gaseous SiF(NMe2)3⁺ (doublet, cation of: tris(dimethylamino)fluorosilane) was studied in ωB97X-D3(BJ), where its largest N-Si-N angle equals 113 degrees.